Simulation summary

* InGeTe$_2$ in R$\bar{3}$m, no. 166: vdW-DF2 density of electronic states g(E) within roughly 0.2 eV on either side of the Fermi level 0.581 states/eV per atom, average Fermi velocity 5.635 10⁵ m/s
* Y$_2$SiAlC in P4/mmm, no. 123, lattice parameters set to Y$_2$GaAlC values: hybrid DFT (HSE06) density of electronic states g(E) within roughly 0.2 eV on either side of the Fermi level 0.397 states/eV per atom